Computed values

formula  symmetry  case  method  result
Pt$_5$Zn$_3$V  Imm2  -  HSE06  D(E) averaged from about 0.4 eV below to about 0.4 eV above E$_F$ 0.439 states/eV per atom
IrB$_2$  Pmmn  -  r²SCAN  lattice parameter a 3.152 Å; lattice constant b 4.535 Å; c lattice constant 4.021 Å; crystal density 12.36 g/cm³; ⟨d$_{NN}$⟩ 1.924 Å; average nearest-neighbor distance around Ir (CN = 8) 2.208 Å
Ni$_4$WMoSi$_6$  Pm  -  r²SCAN  average nearest-neighbor distance around Mo (CN = 10) 2.614 Å; average nearest-neighbor distance around W (CN = 10) 2.618 Å
PtRh$_2$LaB  P4/mmm  -  optB88-vdW  D(E) averaged from about 0.4 eV below to about 0.4 eV above E$_F$ 0.244 states/eV per atom
Ni$_5$Pt$_2$Mn$_3$  Pmmm  (110) face, t$_{film}$ = 4.2 Å  LDA  magnetization M 1.50 μ_B/atom
CmCl$_3$  P6$_3$/m  (0001) face, t$_{film}$ = 10.3 Å  HSE06  magnetization M 1.75 μ_B/atom
Cs2VOF5  I4mm  (100) surface, 6.2 Å film  optPBE-vdW  CBM depth below vacuum 4.74 eV
CuSr$_2$Ba  R-3m  (11-20) face, t$_{film}$ = 6.5 Å  HSE06  vacuum work function 2.52 eV
Cr2Mn  P-3m1  (10-10) surface, 10.2 Å film  HISS  D(E) averaged from about 0.2 eV below to about 0.2 eV above E$_F$ 0.545 states/eV per atom
TiZr$_3$Hf$_3$N$_7$  I4mm  P$_\text{N}$ center (site 5 of 7), 14.3% P substitution  PBEsol  D(E) averaged from about 0.4 eV below to about 0.4 eV above E$_F$ 0.358 states/eV per atom
IrNaRb$_2$Br$_6$  P-3m1  (10-10) face, t$_{film}$ = 6.4 Å  r2SCAN+SOC  CBM depth below vacuum 2.95 eV
Zr$_2$S$_3$Se  Pmn2$_1$  -  rVV10  lowest optical-branch frequency at the BZ center (negative for an imaginary mode) 21.29 1/cm